First-principles data

With r²SCAN on HSE06 geometries, we obtain for the nitrogen-silicon pair (N_{O}–Si_{La}) in A-La2O3 (charge +1, spin 1/2, on the O site with 6 La at a mean 2.73 Å, about Cs symmetry) (remark: this charge is never the stable one) a total lanthanum spin population of 0.05 electrons, a total nitrogen spin population of 0.87 electrons, a total oxygen spin population of 0.08 electrons and a total silicon spin population of 0.00 electrons.